Simulation summary

DFT (r2SCAN) run on LaY3Hf3 in Amm2 finished: average distance between La and its 12 nearest neighbours = 3.526 Å
DFT (r2SCAN) run on Ca2LaYAl4Si4 in C2/m finished: average distance between La and its 12 nearest neighbours = 3.269 Å, average distance between Y and its 12 nearest neighbours = 3.245 Å